compound  case  method  remark  IIR per cell (E ⊥ surface) [km/mol]
α-cristobalite SiO₂(101) surface with 4.9 single silanol groups per nm²  band of the O-C stretch of CH3 bonded to O (the higher in wavenumber of 2 such; 2 modes per cell) at the reacting site after the step Hf-O-H* + Ti(OMe)4 → Hf-O-Ti(OMe)3* + MeOH (earlier: HfCl4 binds at O-H and loses Cl as HCl, then H2O replaces the grafted group's Cl with OH, releasing HCl (three times)), 1.6 nm² per periodic cell  rev-vdW-DF2  not checked against measurements; the product may have lower forms  170